Q: What does PBEsol give for Ti2ZrBa3O9 (space group P4mm, No. 99)?
A: The calculated band gap is 1.82 eV.

Q: What does HSE06 give for KCu2NbSe4 (space group Ama2) (at 4 GPa)?
A: The calculated band gap is 2.12 eV.

Q: What does r2SCAN give for Sn2TiS3Se3 (space group P3m1, No. 156) (biaxially strained by -0.8% in the (0001) plane) (remark: doubtful: the gap is so narrow that the bands may be crossed or inverted)?
A: The calculated band gap is 0.03 eV.

Q: What does optB86b-vdW give for CdHgSeTe (space group R3m)?
A: The calculated band gap is 0.00 eV.

Task: estimate the PBE0@PBE result for ordered Hf0.5Zr0.5O2 (space group Cmmm, No. 65).
Answer: calculated band gap 6.43 eV

Q: What does HSE06 give for ordered In0.25Ga0.75As (space group P-43m, No. 215) (at the lattice parameters of Al3InAs4)?
A: The calculated band gap is 0.76 eV.
In the lab, In0.25Ga0.75As (alloy, F-43m) shows a band gap of 1.18 eV (film, strained on GaAs, optical measurement).

Task: estimate the HSE06 result for Co3IrGeSi3 (space group R3, No. 146) (at a pressure of 3 GPa).
Answer: calculated band gap 0.17 eV

Q: What does PBE give for PdAg2O2 (space group Immm, No. 71)?
A: The calculated band gap is 0.00 eV.